1. reaction PhEt* → cyclo[C(CHCH3)CHCHCHCHCH]* + H* on Mo(111), PhEt: ethylbenzene: RPBE//rev-vdW-DF2 (remark: not checked against measurements) ΔE<sub>rxn</sub> (species adsorbed separately) -0.50 eV
2. reaction Ti(CH3)2Cp2* → Ti(cyclo[CCHCHCHCH])(CH3)2(Cp)* + H* on Si-terminated C49-TiSi2(021) (axes a < c < b): rev-vdW-DF2 (remark: this method puts whole depositions too far uphill) ΔE<sub>rxn</sub> (species adsorbed separately) -0.12 eV
3. non-crystalline HfO<sub>2</sub> with 6.7 surface OH groups per square nanometer, reaction O-H* + Hf(MeCp)2Me(OMe) → O-Hf(MeCp)2(OMe)* + CH4 (Hf(MeCp)2Me(OMe) = methoxo(methyl)bis(methylcyclopentadienyl)hafnium) at a full inhibitor layer of acetylacetone (enol) (bound by Hacac + OH* → C5H7O2* + H2O; 3.3 per nm²), less one molecule per cell,, 1.19 nm² cell: ωB97M-V//r2SCAN+rVV10 (remark: not checked against measurements; one patch of a glass that a learned potential made) adsorbed-product state energy with respect to the isolated reactants -1.04 eV
4. surface reaction MoO(OH)N(ads) + H(ads) → MoON(ads) + H<sub>2</sub>O(ads) on Mo/N-terminated β-Mo<sub>2</sub>N(001): rev-vdW-DF2 (remark: this method puts whole depositions too far uphill) ΔE<sub>rxn</sub> (species adsorbed separately) 1.36 eV
5. cyclo[CCHCHCHCH] ligand loss from Ir(cyclo[CCHCHCHCH])(C<sub>2</sub>H<sub>4</sub>)<sub>2</sub>* to give Ir(C<sub>2</sub>H<sub>4</sub>)<sub>2</sub>* and cyclo[CCHCHCHCH]* on Al/Ir-terminated IrAl(110): r2SCAN+rVV10//rev-vdW-DF2 (remark: this method puts whole depositions too far uphill) ΔE<sub>rxn</sub> (species adsorbed separately) 0.56 eV
6. non-crystalline SiO<sub>2</sub> with 4.1 surface OH groups per square nanometer, reaction OH* + BuPO3H2 → O2P(OH)Bu* + H2O (BuPO3H2 = butylphosphonic acid), 1.45 nm² cell: rev-vdW-DF2//r2SCAN+rVV10 (remark: not checked against measurements; one patch of a glass that a learned potential made; the slab has a lower form) adsorbed-product state energy with respect to the isolated reactants -1.16 eV, reaction energy between isolated reactants and isolated products -0.80 eV, desorption energy E<sub>des</sub> of the gas-phase product 0.36 eV
7. the reaction Ti(NH3)F4* → Ti(NH2)(HF)F3* on N/Ti-terminated TiN(100): r2SCAN+rVV10//rev-vdW-DF2 (remark: this method puts whole depositions too far uphill) ΔE<sub>rxn</sub> (species adsorbed separately) 1.38 eV
8. NH<sub>2</sub>(ads) → NH(ads) + H(ads) on Al-terminated RuAl(100): RPBE//rev-vdW-DF2 (remark: not checked against measurements) ΔE<sub>rxn</sub> (species adsorbed separately) 0.77 eV
9. non-crystalline Ta<sub>2</sub>O<sub>5</sub> with 4.7 surface OH groups per square nanometer, reaction O-H* + Ru(EtCp)2 → O-Ru(EtCp)* + EtCpH (Ru(EtCp)2 = bis(ethylcyclopentadienyl)ruthenium) at a full inhibitor layer of acetylacetone (enol) (bound by Hacac + OH* → C5H7O2* + H2O; 3.1 per nm²), 1.27 nm² cell: r2SCAN+rVV10 (remark: not checked against measurements; one patch of a glass that a learned potential made; the slab has a lower form) adsorbed-product state energy with respect to the isolated reactants 0.98 eV, reaction energy between isolated reactants and isolated products 1.37 eV
10. Si(100)-(2×1):F with one F on each dimer atom, etch step (*Ge)2(*SiF)SiF + F2(g) → (*Ge)2SiF2 + *SiF2 (F2 breaking the Si-Si dimer bond; Ge in place of two of the site's Si neighbours), 1.18 nm² cell: ωB97M-V//r2SCAN+rVV10 (remark: not checked against measurements) reaction energy relative to the separated reactants -8.67 eV
11. reaction of adsorbed Al(CH<sub>3</sub>CH(CH<sub>2</sub>)CH<sub>3</sub>)3 with adsorbed RhF<sub>6</sub> to give adsorbed Al(CH<sub>3</sub>CH(CH<sub>2</sub>)CH<sub>3</sub>)3F and RhF<sub>5</sub> on the Al/Rh-terminated (110) surface of RhAl: RPBE//rev-vdW-DF2 (remark: this method puts whole depositions too far uphill) ΔE<sub>rxn</sub> (species adsorbed separately) -3.89 eV
12. otherwise clean Ge(001)-2×1 with an in-plane strain of −3.0%, reaction Cl* + H* → HCl(g) (recombinative desorption) at neighbouring atoms of two dimers in one row (Ge-Cl and Ge-H), 2.41 nm² cell: HSE06-D3(BJ)//r2SCAN+rVV10 (remark: not checked against measurements; a state with two lone dangling bonds may have a lower, spin-polarized form) reaction energy ΔE<sub>r</sub> to the isolated products 1.67 eV, energy of reaction to the adsorbed products (desorption not included) 1.25 eV, desorption energy E<sub>des</sub> (gaseous product) 0.42 eV
13. the reaction cyclo[C(CH3)(SiCl2)CHCHCHCH]* → (MeCp)* + SiCl2* on Si-terminated ZrSi2(021) (axes c < a < b): optB88-vdW//rev-vdW-DF2 (remark: not checked against measurements) ΔE<sub>rxn</sub> (species adsorbed separately) -0.54 eV
14. amorphous silicon nitride with excess silicon and 13 at.% incorporated H (SiN:H, simulated as Si<sub>52</sub>N<sub>56</sub>H<sub>16</sub>), reaction Si-N + HF → Si-F + H-N of one molecule with one Si-N bond, at one 1.78 Å bond picked for a low transition state, with the attacked Si bonded to 3 N and 1 Si, and the leaving N to 3 Si at angles of 103° and 113° to the bond: rev-vdW-DF2 on r2SCAN+rVV10 geometries (remark: the same calculation in r2SCAN+rVV10 missed its lab check on reaction energies; the glass is a bond-switching model; the attacked bond doesn't fully break) reaction energy relative to the gas-phase molecule and the pristine glass (negative = exothermic) -1.30 eV
15. the reaction SiCl2F* → SiClF* + Cl* on Ni-terminated δ-Ni2Si(100) (axes b < a < c): rev-vdW-DF2 (remark: not checked against measurements) ΔE<sub>rxn</sub> (species adsorbed separately) -0.17 eV
16. reaction Ru(cyclo[C(CH(CH2)(CH3))CHCHC(CH3)CHCH])* → Ru* + cyclo[C(CH(CH2)(CH3))CHCHC(CH3)CHCH]* on Ru(10-15): r2SCAN+rVV10//rev-vdW-DF2 (remark: this method puts whole depositions too far uphill) ΔE<sub>rxn</sub> (species adsorbed separately) 0.20 eV
17. the reaction Al(CH3)3* + WOCl4* → Al(CH3)3Cl* + WOCl3* on W(110): rev-vdW-DF2 (remark: this method puts whole depositions too far uphill; a bond is so stretched that an adsorbate may be little more than its pieces) ΔE<sub>rxn</sub> (species adsorbed separately) -1.28 eV
18. conversion of Ta(NH<sub>3</sub>)Cl<sub>4</sub>* to Ta(HCl)(NH<sub>2</sub>)Cl<sub>3</sub>* on N-terminated ε-TaN(10-11): rev-vdW-DF2 (remark: this method puts whole depositions too far uphill) ΔE<sub>rxn</sub> (species adsorbed separately) 0.94 eV
19. clean Cu(111), reaction Ru(tmm)(CO)3 → Ru(tmm)(CO)2* + CO* (Ru(tmm)(CO)3 = tricarbonyl(trimethylenemethane)ruthenium) at a full inhibitor layer of acetylacetone (enol) (bound by Hacac → C5H7O2* + ½ H2; 2.7 per nm²), 1.48 nm² cell: optB88-vdW//r2SCAN+rVV10 (remark: not checked against measurements; the inhibitors move aside, over an unknown barrier) adsorbed-product state energy with respect to the isolated reactants -0.42 eV
20. Co–H bond scission of CoH* to Co* + H* over Co(0001): r2SCAN+rVV10//rev-vdW-DF2 (remark: this method puts whole depositions too far uphill) ΔE<sub>rxn</sub> (species adsorbed separately) -0.34 eV
21. SiCl* dissociation to Cl* and Si* on CoSi(100) with mixed Co/Si termination: optB88-vdW//rev-vdW-DF2 (remark: not checked against measurements) ΔE<sub>rxn</sub> (species adsorbed separately) 0.04 eV
22. Nb(110) with 0.8 Cl per nm² on its terrace, etch step *NbCl2 + *Cl → NbCl3(g) (the Nb is an adatom, and takes Cl from the terrace), 1.23 nm² cell: rev-vdW-DF2//r2SCAN+rVV10 (remark: not checked against measurements; the open-shell product is less sure) E<sub>rxn</sub> to the isolated products 5.69 eV, desorption energy of the product molecule 5.17 eV, product desorption energy from the most stable adsorption geometry found 5.32 eV
23. non-crystalline Al<sub>2</sub>O<sub>3</sub> with 7.2 surface OH groups per square nanometer, reaction InMe3 → InC2H6* + CH3* (InMe3 = trimethylindium), 1.11 nm² cell: rev-vdW-DF2//r2SCAN+rVV10 (remark: not checked against measurements; one patch of a glass that a learned potential made; the slab has a lower form) reaction energy before product desorption, relative to the separated reactants, with the surface annealed -1.22 eV
24. *SiH<sub>3</sub>N(CH<sub>3</sub>)<sub>2</sub> → *N(CH<sub>3</sub>)<sub>2</sub> + *SiH<sub>3</sub> on the Si-terminated (112) facet of tetragonal-phase WSi<sub>2</sub>: rev-vdW-DF2 (remark: not checked against measurements) ΔE<sub>rxn</sub> (species adsorbed separately) -0.57 eV
25. hydrogenated amorphous SiC with 42 atomic percent hydrogen (simulated as Si<sub>40</sub>C<sub>44</sub>H<sub>60</sub>), reaction Si-CH3 + HF → Si-F + CH4 of one molecule with one Si-CH3 bond, at one 1.88 Å bond picked as typical, with the attacked Si bonded to 4 C, and the leaving C to 3 H and 1 Si at angles of 106°, 108° and 120° to the bond: rev-vdW-DF2 on r2SCAN+rVV10 geometries (remark: the same calculation in r2SCAN+rVV10 missed its lab check on reaction energies; the glass is a bond-switching model) reaction energy E<sub>rxn</sub> (w.r.t. the isolated molecule and bare glass, by-product outgassed, negative if downhill) -1.58 eV
26. dissociation step *CCHCO → *CHC + *CO on the (111) facet of Ni: optB88-vdW//rev-vdW-DF2 (remark: not checked against measurements) ΔE<sub>rxn</sub> (species adsorbed separately) -0.93 eV
27. H loss from cyclic CH(SiH<sub>2</sub>)CHCHCHCH* to cyclic CH(SiH)CHCHCHCH* and adsorbed H on Si-terminated CoSi<sub>2</sub>(111): optB88-vdW//rev-vdW-DF2 (remark: not checked against measurements) ΔE<sub>rxn</sub> (species adsorbed separately) -0.46 eV
28. hydroxylated wurtzite ZnO(0001), with 5.6 bridging OH per nm², reaction O-H* + MoO2Cl2 → O-MoO2Cl* + HCl (first ligand exchange), 1.08 nm² cell: RPBE//r2SCAN+rVV10 (remark: not checked against measurements; the polar slab has an unscreened field) energy of the separated products relative to the separated reactants -0.92 eV, reaction energy from separated reactants to separated products, best site found -0.86 eV, product-complex energy relative to the separated reactants (products adsorbed, not yet desorbed) -0.89 eV, desorption energy E<sub>des</sub> (gaseous product) -0.03 eV
29. a-Si<sub>3</sub>N<sub>4</sub> with an areal density of 4.3 per nm² for NH<sub>2</sub> and 4.3 per nm² for NH, reaction N-H* + HfCl4 → N-HfCl3* + HCl at a full inhibitor layer of butyltrihydroxysilane (bound by Si(nBu)(OH)3 + NH2* → SiC4H11O3* + NH3; 3.4 per nm²), less one molecule per cell,, 1.16 nm² cell: rev-vdW-DF2//r2SCAN+rVV10 (remark: not checked against measurements; its edge-sharing tetrahedra may be unusually reactive; one patch of a glass that a learned potential made; the reference layer relaxed to a lower form; the slab has a lower form) adsorbed-product state energy with respect to the isolated reactants 0.19 eV
30. W native oxide, modeled as a-WO<sub>3</sub> with 4.1 OH/nm², reaction O-H* + Ru(EtCp)2 → O-Ru(EtCp)* + EtCpH (Ru(EtCp)2 = bis(ethylcyclopentadienyl)ruthenium) at a full inhibitor layer of butylphosphonic acid (bound by BuPO3H2 + OH* → PC4H10O3* + H2O; 1.4 per nm²), less one molecule per cell,, 1.46 nm² cell: HSE06-D3(BJ)//r2SCAN+rVV10 (remark: not checked against measurements; one patch of a glass that a learned potential made) adsorbed-product state energy with respect to the isolated reactants -0.07 eV
31. Al(CH<sub>3</sub>CH(CH<sub>2</sub>)CH<sub>3</sub>)I2* → AlI<sub>2</sub>* + CH<sub>3</sub>CH(CH<sub>2</sub>)CH<sub>3</sub>* on the Al-terminated Al<sub>3</sub>Ta(110) surface: rev-vdW-DF2 (remark: this method puts whole depositions too far uphill) ΔE<sub>rxn</sub> (species adsorbed separately) 0.46 eV
32. O-transfer step from adsorbed CHCO to the Rh(111) surface, CHCO* → CHC* + O*: r2SCAN+rVV10//rev-vdW-DF2 (remark: not checked against measurements; the slab's lower magnetic state isn't used) ΔE<sub>rxn</sub> (species adsorbed separately) 0.03 eV